Simulation summary

Task: estimate the GGA-PBE result for a sheet of PtSnS$_2$Se$_2$ (remark: doubtful: the result may have an error that comes from the set-up or the analysis).
Answer: conduction-band effective mass 0.53 m₀

Task: estimate the revPBE result for cubic Rh$_2$CdO$_4$ (Fd$\bar{3}$m).
Answer: conduction-band effective mass 0.55 m₀